First-principles data

We ran r2SCAN+D4 on La4AsPTe2 (Pmm2) (remark: doubtful: it includes the strain energy of another functional's geometry) and found that its mixing energy relative to La2AsTe and La2PTe in the Pmmn structure is 1.747 meV per atom.